r2SCAN+rVV10 with HSE06 band edges predicts that Fmmm Cs2P3(111) on R-3m RbSmS2(0001) (remark: 4f levels left out) has a valence band lineup (Cs₂P₃ measured from RbSmS₂) of 1.45 eV and a conduction band lineup (Cs₂P₃ measured from RbSmS₂) of -0.252 eV.
r2SCAN+rVV10 predicts that Sr₃GeO(010) [Pnma]/SrO₂(001) [I4/mmm] has an ideal work of separation of 0.763 J m-2, a shortest nearest-neighbor distance across the interface of 2.41 Å and a potential step due to the interface dipole of 0.164 eV.
r2SCAN+rVV10 with HSE06 band edges gives Bi2Te3 on MoS2 (remark: this method failed a lab check: barrier for holes) a valence band lineup (MoS₂ measured from Bi₂Te₃) of -0.556 eV.
r2SCAN with hybrid band edges predicts that amorphous Zr0.6Si0.4O2 on 4H-SiC (remark: a learned potential made the glass; this method failed a lab check: barrier for electrons) has a conduction band lineup (Zr₀.₆Si₀.₄O₂ measured from 4H-SiC) of 1.02 eV.
r2SCAN+rVV10 with HSE06 band edges gives RuO₂(100) [P4₂/mnm]/ZnSe(110) [F-43m] (remark: this method failed a lab check: a barrier's change between two metals on one substrate) an n-SBH of 0.772 eV and a p-SBH of 1.57 eV.
r2SCAN+rVV10 predicts that Pm-3m KMgF3(100) on P42/mnm GeO2(100) has an ideal work of separation of 0.305 J m-2, a shortest nearest-neighbor distance across the interface of 2.37 Å and a potential step due to the interface dipole of 0.0572 eV.
r2SCAN+rVV10 with HSE06 band edges gives the SrO₂(001) [I4/mmm]/GaAs(100) [F-43m] interface a valence band lineup (SrO₂ measured from GaAs) of -2.50 eV and a conduction band lineup (SrO₂ measured from GaAs) of 0.898 eV.
r2SCAN+rVV10 gives Co₂FeSi(100) [Fm-3m]/WC(10-10) [P-6m2] an ideal work of separation of 5.81 J m-2, a shortest nearest-neighbor distance across the interface of 2.04 Å and a contact potential difference (CPD) of -1.23 eV.
r2SCAN+rVV10 gives LaMg₂(111) [Fd-3m]/Nb₃B₄(001) [Immm] an ideal work of separation of 2.80 J m-2, a shortest nearest-neighbor distance across the interface of 2.83 Å and a contact potential difference (CPD) of -0.933 eV.
r2SCAN+rVV10 gives single-layer PbI₂ in contact with Ni(111) an unrelaxed W_sep of 0.601 J m-2, an interfacial spacing of 2.54 Å, a work function Φ of the contact of 4.83 eV and a sheet-induced vacuum level shift of -0.932 eV.
r2SCAN+rVV10 gives WSi₂(001) [I4/mmm]/Pb₂OClF(010) [Cmme] a shortest nearest-neighbor distance across the interface of 2.25 Å and a potential step due to the interface dipole of -0.0204 eV.
r2SCAN+rVV10 gives Ru(0001) on top of Ga₂O₃(11−20) (corundum structure) (remark: this method failed a lab check: a work of adhesion's change between two substrates) an ideal work of separation of 2.11 J m-2, a Wad (capped at 2γ_metal) of 2.11 J m-2 and a contact angle of 110 °.